Calculations on Co₁₃Ni₃ [Amm2, #38] with r²SCAN yield a shear modulus G of 101 GPa and a Young's modulus of 265 GPa. Calculations on TiGeO₄ [Cmmm, #65] with r²SCAN yield a shear modulus G of 133.6 GPa and a Young's modulus of 338 GPa. Calculations on Ti3ZnO [Pm-3m] with r²SCAN yield a maximum local moment m_max of 0.38 μ_B, a μ0M of 0.00 T, an absolute spin polarisation at the Fermi level of 0.00 % and an E(lowest non-FM order) − E(FM) of -9 meV per magnetic atom. With r2SCAN+rVV10, we obtain for chalcopyrite lithium indium ditelluride a volume of 32.7 Å^3/atom. Calculations on Rb₃AuPb₄ [Pmmn, #59] with r²SCAN yield a volume of 41.5 Å^3/atom. With r2SCAN+rVV10, we obtain for Bi₂In₂Te₅ [P-3m1, #164] a volume of 32.5 Å^3/atom. With HSE06 fit to orders, we obtain for alpha-manganese(IV) fluoride (transition: either) a θCW (HSE06, fit to magnetic configurations) of 11 K. When MnF4 (amorphous) is measured, the Curie-Weiss temperature is -10 K (90 to 295 K, magnetic susceptibility). Calculations on Fe₇Ir [Im-3m, #229] with r²SCAN yield a maximum local moment m_max of 2.92 μ_B, a μ0M of 2.38 T, an absolute spin polarisation at the Fermi level of 66 % and an E(lowest non-FM order) − E(FM) of 159 meV per magnetic atom. With r²SCAN, we obtain for Hf₃GaN [Pm-3m, #221] a net spin moment of 0.00 μB per atom. Calculations on Gd6NiTe2 [P-62m] with PBEsol yield a maximum local moment m_max of 7.17 μ_B, a μ0M of 2.24 T, an absolute spin polarisation at the Fermi level of 21 % and an E(lowest non-FM order) − E(FM) of 9 meV per magnetic atom. With r²SCAN, we obtain for CaAg₂Se₂ [P-3m1, #164] a volume of 23.1 Å^3/atom. With r2SCAN+rVV10, we obtain for the (111) facet of monoclinic sodium metathioantimonite [C2/c, #15] a specific surface energy of 0.38 J/m2. With RPBE, we obtain for MgPd₂Sn₂ [P-3m1, #164] (compare: elements) a V_RPBE of 20.94 Å^3/atom and an E_form (GGA-RPBE) of -0.518 eV per atom. Calculations on TeBr2 [P1] with rev-vdW-DF2 yield a volume of 33.1 Å^3/atom. With r²SCAN, we obtain for the (011) facet of Ba₃SrSb₂O₉ [P-1, #2] (remark: perhaps lowered by a distortion) a specific surface energy of 1.03 J/m2. Calculations on KTi₄N₅ [R-3m, #166] with r²SCAN yield a formation energy of -1.62 eV per atom.